Crystal	Symmetry	System	Theory	Remark	Result
a-HfO₂ (6.7 OH/nm²)	-	reaction O-H* + Hf(MeCp)2Me(OMe) → O-Hf(MeCp)2Me* + MeOH (Hf(MeCp)2Me(OMe) = methoxo(methyl)bis(methylcyclopentadienyl)hafnium) at a full inhibitor layer of butanethiol (bound by BuSH + OH* → C4H9S* + H2O; 3.3 per nm²), 1.19 nm² cell	rev-vdW-DF2//r2SCAN+rVV10	not checked against measurements; a surface atom is drawn up, over an unknown barrier; one patch of a glass that a learned potential made	energy of the adsorbed products relative to the separated reactants 0.86 eV
amorphous Si₃N₄ with surface densities of 4.3 NH₂ and 4.3 NH per nm²	-	tetrakis(dimethylamido)hafnium adsorbed on a full inhibitor layer of pivalic acid (bound by tBuCOOH + NH2* → C5H9O2* + NH3; 3.4 per nm²), less one molecule per cell,, 1.16 nm² cell, gas at 10 Pa	transition-state theory on HSE06-D3(BJ)//r2SCAN+rVV10	not checked against measurements; one patch of a glass that a learned potential made; the slab has a lower form; with estimated vibrations	log10 θ_mol,eq (fractional, non-reactive) at 250 °C -8.1
cyclo[C(CH2CH3)CH2CH2CH2CH2] adsorbed on Ni/Si-terminated NiSi(010) (axes b < a < c)	-	-	RPBE//rev-vdW-DF2	the same calculation in rev-vdW-DF2 missed its lab check	reaction energy of formation from gaseous CH₄ and gaseous H₂ 6.48 eV
gaseous bis(tert-butylimido)bis(dimethylamido)molybdenum (Mo(NtBu)2(NMe2)2)	-	C atom (bonded to 3 H and C; one of 6 alike), isolated molecule	RPBE ΔSCF on r2SCAN+rVV10 geometries	its lab check passed, but lacked some of these elements	vacuum-referenced C 1s core-level binding energy calibrated against one experimental peak 289.84 eV; XPS chemical shift of C 1s vs. C bonded to 4 H in CH₄(g) -1.00 eV
elementary step *BCl → *B + *Cl on Ni(111)	-	-	optB88-vdW//rev-vdW-DF2	not checked against measurements	reaction energy for separately adsorbed reactants and products 0.51 eV
bare a-InGaZnO₄ surface	-	C atom (bonded to 2 H, N and C) of intact adsorbed (3-dimethylaminopropyl)dimethylindium, coverage 0.86 per nm²	r2SCAN+rVV10	one small patch, and a learned potential made the glass; partly dissociated, with a bond stretched by over 18%; at best metastable, as a reacted form is lower	shortest C–H bond length 1.09 Å; C-H bond length (max) 1.10 Å; d(C–N) 1.49 Å; d(C–C) 1.52 Å; height relative to the topmost heavy atom of the surface before adsorption 2.1 Å
Si2CN4	Aea2	Al on Si's site	DD-RSH-CAM	a lower state may be missing; this method missed its lab check on levels	300 K emission peak width (FWHM) for capture of a CBM electron by the 0 charge state 0.62 eV
Ga₂O₃ (amorphous)	-	Ga atom (neighbours O at 1.89, 1.92, 1.98, 2.00 and 2.01 Å; nearest metal Ga at 2.93 Å; 3.21 Å from the defect) at interstitial H (charge +1; as a hydroxyl; nearest metals Ga at 2.4 Å, Ga at 2.5 Å, Ga at 2.6 Å, Ga at 2.7 Å and Ga at 3.2 Å)	LAK ΔSCF on r2SCAN geometries	not checked against measurements; a learned potential made the glass; without the cell's charged background, about 0.2 eV higher per unit of positive charge	Ga 2p core-level binding energy shift relative to the Ga average in the defect-free film 0.22 eV
cyclo-CCHCH(O)CHCH adsorption structure on W(110)	-	-	rev-vdW-DF2	some starts fell apart, so it may be short-lived	nearest surface W distance from adsorbate O 2.10 Å; nearest surface W distance from adsorbate C 2.14 Å; oxygen–carbon bond length in the adsorbate 1.50 Å; max. C-C bond length (adsorbate) 1.53 Å
Si(100)-p(2×2) (clean, buckled dimers)	-	O atom (bonded to H and O) of intact adsorbed H2O2, coverage 0.85 per nm²	r2SCAN ΔSCF on r2SCAN+rVV10 geometries	not checked against measurements; at best metastable, as a reacted form is lower; less sure, as electrons probably drifted into a level that the hole pulls down	O 1s core-level shift with respect to O bound to H and another O in gaseous H₂O₂ -3.44 eV; final-state (screening) part of the O 1s shift (relative to O bonded to H and O in gaseous H2O2) -4.92 eV
adsorbed CF₂ on a bare α-Al₂O₃ (0001) surface	-	coverage 0.73 per nm², intact	RPBE-D3//r2SCAN+rVV10	not checked against measurements; at best metastable, as a reacted form is lower in r2SCAN+rVV10	adsorption energy E_ads (negative = exothermic) -1.15 eV
bare Cu(111)	-	reaction Ta(NMe2)5 → Ta(NMe2)4* + NMe2* (Ta(NMe2)5 = pentakis(dimethylamido)tantalum) at a full inhibitor layer of acetic acid (bound by AcOH → C2H3O2* + ½ H2; 6.7 per nm²), less one molecule per cell,, 1.48 nm² cell	r2SCAN+rVV10	not checked against measurements; a surface atom is drawn up, over an unknown barrier; the inhibitors move aside, over an unknown barrier	energy of the adsorbed products relative to the separated reactants 2.37 eV
gaseous MnOCl	-	name: chlorooxomanganese	B2GP-PLYP-D3(BJ)//ωB97X-D3(BJ)	not checked against measurements	IE_v 10.72 eV; EA_vert 2.68 eV; adiabatic electron affinity (EA_a) 2.81 eV; VDE of the anion 3.04 eV
pair of neutral Ar and As atoms in vacuum	-	lowest electronic state found, relative to the separate atoms	scalar-relativistic CCSD(T)	not checked against measurements	interaction potential at an internuclear distance of 2.6 Å 0.821 eV; interaction potential at an internuclear distance of 2.8 Å 0.436 eV; interaction potential at an internuclear distance of 3 Å 0.220 eV; interaction potential at an internuclear distance of 3.25 Å 0.084 eV; interaction potential at an internuclear distance of 3.5 Å 0.023 eV
wurtzite GaN co-doped with Li (2.08% of cation sites) and Zr (4.17% of cation sites)	-	stress-free, one quasi-random Ga45Zr2LiN48 cell, single domain	r2SCAN+rVV10	not checked against measurements	elastic modulus C11 340 GPa; elastic modulus C12 134 GPa; elastic modulus C13 103 GPa; elastic modulus C33 361 GPa; elastic modulus C44 90 GPa
non-crystalline In–Ga–Zn oxide with [In]:[Ga]:[Zn] = 5:1:6	-	O atom (bonded to 3 In and 1 Ga; 3.99 Å from the defect) at interstitial H (charge -1; as H on metal; nearest metals Zn at 1.7 Å, Zn at 1.8 Å, In at 2.6 Å, In at 2.9 Å and Ga at 3.0 Å)	r2SCAN	such values missed their lab check; a learned potential made the glass; usually not the lowest form at this charge	¹⁷O QCC (C_Q) -4.74 MHz; asymmetry parameter of the nuclear quadrupole interaction 0.27
zincblende AlAs	No. 216	In atom occupying an Al lattice site (InAl), neutral	r2SCAN	-	off-center displacement of In 0.00 Å
reaction WOCl₄(AsH₃)(g) + e⁻ → WOCl₄⁻(g) + AsH₃⁺(g) + e⁻	-	-	PBE0-D3(BJ)//ωB97X-D3(BJ)	not checked against measurements	0 K thermochemical threshold energy 6.50 eV
one Cu interstitial in hydrogenated amorphous silicon carbide, a-SiC:H, at 42% H	-	Fermi level at mid-gap	r2SCAN	not checked against measurements; the glass is a bond-switching model; no lower charge was tried	energetically favored charge state -1 e
gas-phase electron–GaHFCl collision process yielding the GaHF⁺ fragment ion, a neutral Cl atom and 2 free electrons	-	-	PBE0-D3(BJ)//ωB97X-D3(BJ)	not checked against measurements	0 K thermochemical threshold energy 12.26 eV
amorphous In-Ga-Zn oxide (In:Ga:Zn = 4:2:3)	-	In atom (bonded to 6 O; 3.48 Å from the defect) at interstitial H (charge -1; as a hydroxyl; nearest metals Zn at 2.6 Å, In at 2.6 Å, In at 2.7 Å, Ga at 2.8 Å and Ga at 3.1 Å)	r2SCAN	such values missed their lab check, which had only other elements; a learned potential made the glass; it may ionize in a larger cell; metals trap two of the electrons, and in HSE06 such forms are almost never as stable as charge +1	C_Q(¹¹⁵In) -280 MHz; asymmetry parameter of the nuclear quadrupole interaction 0.46
aqueous-phase oxidation of SiHF₂-GeH₃ (a cluster representing SiGe) at the Si-Ge bond by the HO₂⁻ ion	-	3 further explicit waters, etchant at 1 mol/L, multistep oxidation	ωB97M-V/SMD//B3LYP-D4	this method missed its lab check; no saddle was found, so a constrained structure stands in for it; in ωB97M-V/SMD it lies below a neighboring minimum, so is no barrier from that side	Gibbs free energy change at 25 °C from the separated reactants to transition state 1 (Si-O bond-forming step) 18.3 kJ mol⁻¹
a-SiO₂ (4.1 OH/nm²)	-	reaction [C2F3O2]* + HfCl4 → Cl* + [C2F3O2]HfCl3 at a full inhibitor layer of CF3COOH (bound by CF3COOH + OH* → C2O2F3* + H2O; 3.4 per nm²), less one molecule per cell,, 1.45 nm² cell, gas at 10 Pa	transition-state theory on r2SCAN+rVV10	not checked against measurements; one patch of a glass that a learned potential made; the slab has a lower form; with estimated vibrations	log10 of the net rate per site in s⁻¹ at 150 °C, ignoring competing reactions -5.8; log10 of the net rate per site in s⁻¹ at 250 °C, ignoring competing reactions -4.8; log10 of the net rate per site in s⁻¹ at 350 °C, ignoring competing reactions -4.2
hydrogenated amorphous silicon carbonitride (SiCN:H) with 39% H (modelled as Si36N22C28H54)	-	reaction Si-C + HCl → Si-Cl + H-C of one molecule with one Si-C bond, at one 1.92 Å bond picked for a low transition state, with the attacked Si bonded to 2 N and 2 C, and the leaving C to 1 H and 3 Si at angles of 93°, 102° and 146° to the bond	transition-state theory on r2SCAN+rVV10	not checked against measurements; the glass is a bond-switching model; may be several orders of magnitude too high; the highest of 2 saddles; rough, as the saddle's unstable mode wasn't resolved; no tunnelling or back reaction	log10 of the reaction rate constant k in s⁻¹ at 25 °C, starting from the molecular precursor state beside the bond 6.1; base-10 logarithm of the per-bond reaction rate in s⁻¹ under equilibrium with the gas phase (p = 1 bar, T = 25 °C) 5.4